First-principles data

Within r2SCAN meta-GGA, the lead oxide PbO2 (space group Pnnm, no. 58) is found to have a formation enthalpy of -0.97 eV atom⁻¹. Experimentally, PbO2 (β, P42/mnm) has a formation enthalpy of -66.12 kcal/mol (298 K).

Within DFT (PBEsol), Ti4CuGaC2 (space group P-6m2) is found to have a calculated energy gap of 0.00 eV.

Within MACE-MPA-0 (machine-learned potential), Rb2SiH6 (space group Fm-3m, no. 225) is found to have a bulk modulus B of 26 GPa.

RbKTl2Br2Cl2 (space group P2/m) was studied in HSE06 hybrid DFT, where its frequency of the highest optical mode at Γ in the computed cell equals 120.8 cm⁻¹ and its enthalpy of mixing ΔH_mix from the P2/m end members RbKTl2Cl4 and RbKTl2Br4 equals 9.734 meV atom⁻¹.

GaAl2P2Sb (space group Imm2, no. 44) was studied in evGW0@r2SCAN, where its calculated E_g (direct) equals 1.715 eV.

Zr2BiAsSe2 (space group Cm, no. 8) was studied in r2SCAN meta-GGA, where its volume equals 22.7 A^3/atom.

Cd3HgZn2Te6 (space group Cm) (+3% biaxial strain in the (100) plane) was studied in HSE06 hybrid DFT, where its calculated E_g (direct) equals 1.134 eV, its elastic strain energy equals 8.515 meV atom⁻¹ and its mean biaxial stress (tension positive) equals 1.342 GPa.

Within vdW-DF-cx, the scandium manganese germanide ScMnGe (space group P-62m, no. 189) (remark: doubtful: it includes the strain energy of another functional's geometry) is found to have a formation enthalpy of -0.52 eV atom⁻¹.

Within SevenNet-l3i5 (machine-learned potential), NbPdGa intermetallic (space group I4mm, no. 107) is found to have an arithmetic mean of the Voigt and Reuss shear moduli of 21.65 GPa, a Hill Young's modulus E_H of 61.77 GPa, an elastic tensor component C11 of 143.4 GPa, an elastic tensor component C12 of 137.6 GPa, an elastic tensor component C13 of 129.1 GPa and an elastic tensor component C33 of 205.7 GPa.

Within DFT (PBEsol), ZrSi2C3 (space group Imm2, no. 44) is found to have a bulk modulus B of 186 GPa.

the molybdenum tin oxide MoSnO4 (space group P213, no. 198) (+1.5% (001) biaxial strain) was studied in r2SCAN meta-GGA, where its D_calc equals 4.587 g/cc, its mean NN distance equals 1.831 Å, its shortest bond length from O to its first coordination sphere equals 1.744 Å, its longest O–X distance (X = first-shell neighbor) equals 1.778 Å and its out-of-plane strain ε_⊥ for the (001) orientation equals -0.490 %.

ordered RbCd0.5Zn0.5F3 (space group Fm-3m, no. 225) was studied in DFT (PBEsol), where its frequency of the lowest Γ-point optical mode (negative values denote imaginary frequencies) equals 51.02 cm⁻¹, its average high-frequency dielectric constant equals 2.512, its n_∞ (orientational average) equals 1.585 and its n_e − n_o equals 0.000.